Calculated properties

Crystal, Symmetry, Functional, Volume [Å³/atom]
plutonyl sulfate, "C2/m, monoclinic", r²SCAN+rVV10, 14.7